| Crystal | Space group | Case | Functional | Result |
|---|---|---|---|---|
| SrGe2P2 | R-3m | - | r2SCAN+rVV10 | lattice parameter a 3.877 Å; c-axis length 25.15 Å; density ρ 4.487 g cm⁻³; mean distance to the closest neighbouring atom 2.617 Å; d_min(Ge–first shell) 2.514 Å; maximum first-shell Ge–neighbour separation r_max 2.514 Å |
| ordered K2LiAl0.5Ga0.5P2 | I222 | at 4 GPa | DFT-HSE06 | lattice parameter a 5.950 Å; lattice parameter b 5.939 Å; c-axis length 14.19 Å; density ρ 2.589 g cm⁻³; mean distance to the closest neighbouring atom 2.687 Å; d_min(Ga–first shell) 2.403 Å |